r2SCAN on r2SCAN+rVV10 geometries gives a surface O atom (bonded to H, O and Hf; donating an H bond to F; 0.2 Å below the adsorbate-free surface's top heavy atom) beside reacted XeF2 (split into Xe (on Hf) and 2 × F (on Hf)) on hydroxylated (-111) surface of monoclinic HfO2 with 2.3 terminal and 2.3 bridging OH groups per nm² (coverage 0.76 per nm²) (remark: other products may be lower; less sure, as electrons probably drifted into a level that the hole pulls down) a Bader charge of O (with the core hole, counting its charge) of -0.48 e.
r2SCAN gives the (C_{Al} + Cl_{O}) complex in corundum (aluminium oxide) (charge +2) a Bader charge of O (mean over 2 atoms 1.2 Å from the defect's centre) of -1.37 e, a Bader charge of O (one atom 1.6 Å from the defect's centre) of -1.37 e, a Bader charge of O (one atom 2.5 Å from the defect's centre) of -1.67 e, a Bader charge of O (mean over 2 atoms 2.8 Å from the defect's centre) of -1.67 e, a Bader charge of Al (mean over 2 atoms 2.8 Å from the defect's centre) of 2.50 e and a Bader charge of O (mean over 2 atoms 3.1 Å from the defect's centre) of -1.63 e.
r2SCAN on r2SCAN+rVV10 geometries gives a surface O atom (bonded to Si, and to Si of the adsorbate; 3.3 Å below the adsorbate-free surface's top heavy atom) beside the adsorbed product of the step O-H* + SiMe3(NMe2) → O-SiMe3* + HNMe2 on α-cristobalite SiO2(101) with OSiMe3 and OH coverages of 2.4 and 2.4 nm⁻² (coverage 0.61 per nm²) (remark: one of several forms of this termination; the product may have lower forms) a Bader charge of O (ground state) of -1.63 e and a Bader charge of O (with the core hole, counting its charge) of -0.91 e.
r2SCAN gives the (Ga_{Zn} + V_{In}) complex in indium gallium zinc oxide (P2/m, monoclinic) (Ga and Zn ordered in rows, charge -2, on the In site with 6 O at 2.15 to 2.21 Å, atom: O with 1 Ga at 1.82 Å and 2 In at 2.11 Å, 1.8 Å from the defect) a Bader charge of O (ground state) of -1.28 e and a change in the Bader charge of O (from the perfect crystal) of 0.00 e.
r2SCAN predicts that the (B_{Si} + O_{N}) complex in beta-trisilicon tetranitride (charge 0, on the N site with 3 Si at 1.73 Å, atom: O with 2 Si at 1.65 Å, part of the defect) has a Bader charge of O (ground state) of -1.64 e.
r2SCAN on r2SCAN+rVV10 geometries predicts that an O atom (bonded to S, and to Ru of the surface; one of 2 alike) of intact adsorbed SO2 on adsorbate-free Ru (0001) facet (coverage 0.99 per nm²) has a Bader charge of O (ground state) of -1.15 e, a Bader charge of O (with the core hole, counting its charge) of -0.75 e and an adsorbate's gain of Bader electrons with the core hole (which overstates the charge transfer) of 0.71.
r2SCAN on r2SCAN+rVV10 geometries gives an O atom (bonded to H and C; donating an H bond to O) of intact adsorbed acetic acid on hydroxylated monoclinic ZrO2(-111) surface (4.5 bridging OH/nm²) (coverage 0.75 per nm²) (remark: at best metastable, as a reacted form is lower; a bond of the surface opens) a Bader charge of O (ground state) of -1.25 e, a Bader charge of O (with the core hole, counting its charge) of -0.71 e and an adsorbate's gain of Bader electrons with the core hole (which overstates the charge transfer) of 0.17.
r2SCAN predicts that the (Zn_{In} + H_{i}) complex in bixbyite indium sesquioxide (Ia-3, cubic) (charge 0, on the In site with 6 O at 2.13 to 2.23 Å, atom: O with 1 H at 1.01 Å, 3 In at 2.22 to 2.50 Å, 1 Zn at 2.38 Å and 1 O at 2.61 Å, 1.0 Å from the defect) has a Bader charge of O (ground state) of -1.35 e and a change in the Bader charge of O (from the perfect crystal) of -0.06 e.
r2SCAN on r2SCAN+rVV10 geometries predicts that an O atom (in ClMoO2; bonded to Mo) of the adsorbed product of the step O-H* + MoO2Cl2 → O-MoO2Cl* + HCl on hydroxylated (0001) surface of hexagonal La2O3 with 10.0 OH groups per nm² (coverage 0.83 per nm²) (remark: one of several forms of this termination; the surface is metastable, as it has a lower form; the product may have lower forms) has a Bader charge of O (ground state) of -0.85 e.
r2SCAN on r2SCAN+rVV10 geometries predicts that a surface O atom (bonded to H and 3 Mg, and to Mg of the adsorbate; 0.1 Å above the adsorbate-free surface's top heavy atom; one of 2 alike) beside the adsorbed product of the step O-H* + MgCp2 → O-Mg(C5H5)* + CpH on hydroxylated MgO(111), with 13.1 bridging OH per nm² (coverage 1.09 per nm²) (remark: the product may have lower forms) has a Bader charge of O (ground state) of -1.47 e and a Bader charge of O (with the core hole, counting its charge) of -0.96 e.